Simulation summary

According to PET-OMat-S (machine-learned potential), TaCo2Al [Fm-3m] (-1% biaxial strain in the (001) plane) has an E_strained − E_unstrained of 2.171 meV atom⁻¹ and a mean in-plane normal stress in the tension-positive convention of -2.341 GPa.
According to PET-MAD-S 1.6 (machine-learned potential), Ga₃Al₂AsNP₃ [#20] (biaxially strained by +1.5% in the (001) plane, cell otherwise fixed) has an E_strained − E_unstrained of 5.201 meV atom⁻¹ and a mean in-plane normal stress in the tension-positive convention of 2.908 GPa.
At the GFN1-xTB (tight binding) level, CaGa4O7 [C2/c] (+0.8% uniaxial strain along [100]) shows an E_strained − E_unstrained of 0.303 meV atom⁻¹ and a uniaxial stress (tension positive) of 0.899 GPa.
At the r²SCAN level, Na₆AsPS₈ [#6] (uniaxial strain ε = -2% along [001]) shows an E_strained − E_unstrained of 0.349 meV atom⁻¹ and a uniaxial stress (tension positive) of -0.323 GPa.
According to rVV10, CH₇Ga₃O [#2] (biaxially strained by -3.6% in the (010) plane, cell otherwise fixed) has an E_strained − E_unstrained of 2.238 meV atom⁻¹ and a mean in-plane normal stress in the tension-positive convention of -0.774 GPa.
According to CHGNet 0.3.0 (machine-learned potential), NiVO₄ [#74] (-2.4% biaxial strain parallel to (001)) has an E_strained − E_unstrained of 9.626 meV atom⁻¹ and a mean in-plane normal stress in the tension-positive convention of -6.363 GPa.
According to r²SCAN, hexagonal WO3 [P6/mmm] (+2% biaxial strain in the (11-20) plane, other dimensions held) has an E_strained − E_unstrained of 18.54 meV atom⁻¹ and a mean in-plane normal stress in the tension-positive convention of 9.850 GPa.
According to rev-vdW-DF2, TiTeSe2 [Pm] (+1.2% uniaxial strain along [100]) has an E_strained − E_unstrained of 0.867 meV atom⁻¹ and a uniaxial stress (tension positive) of 1.183 GPa.
At the MACE-MPA-0 (machine-learned potential) level, Mo4CrSi3 [I4/mcm] (+1% biaxial strain in the (100) plane) shows an E_strained − E_unstrained of 3.472 meV atom⁻¹ and a mean in-plane normal stress in the tension-positive convention of 3.974 GPa.
According to SevenNet-0 (machine-learned potential), MnPd [#123] (+1% biaxial strain parallel to (001)) (remark: not the ground state; doubtful: it relaxed to a cell whose proportions differ from the given one's by over 8%) has an E_strained − E_unstrained of 0.015 meV atom⁻¹ and a mean in-plane normal stress in the tension-positive convention of 0.002 GPa.
According to SOGGA, Cd₂Pb₃Sn₃S₈ [#25] (under uniaxial strain of +1.5% in the [100] direction, other dimensions fixed) has an E_strained − E_unstrained of 1.499 meV atom⁻¹ and a uniaxial stress (tension positive) of 1.501 GPa.
According to SevenNet-l3i5+D3(BJ) (machine-learned potential), Pb₂ZrSnO₆ [#25] (-1% biaxial strain parallel to (001)) has an E_strained − E_unstrained of 2.307 meV atom⁻¹ and a mean in-plane normal stress in the tension-positive convention of -2.590 GPa.
At the r2SCAN+D3(BJ) level, HfSn₄Se₁₀ [#164] (under uniaxial strain of -4.5% in the [11̄00] direction, other dimensions fixed) shows an E_strained − E_unstrained of 20.98 meV atom⁻¹ and a uniaxial stress (tension positive) of -5.890 GPa.
At the SevenNet-0 (machine-learned potential) level, La₄O₃ [#139] (+0.5% biaxial strain parallel to (001)) shows an E_strained − E_unstrained of 0.546 meV atom⁻¹ and a mean in-plane normal stress in the tension-positive convention of 0.861 GPa.
According to PET-MAD-S 1.6 (machine-learned potential), MoSiGe [#153] (biaxially strained by +1.5% in the (112̄0) plane, cell otherwise fixed) has an E_strained − E_unstrained of 8.369 meV atom⁻¹ and a mean in-plane normal stress in the tension-positive convention of 6.180 GPa.
At the EAM (force field) level, MoAu₅ [#189] (biaxially strained by +2% in the (0001) plane, cell otherwise fixed) shows an E_strained − E_unstrained of 13.84 meV atom⁻¹ and a mean in-plane normal stress in the tension-positive convention of 6.103 GPa.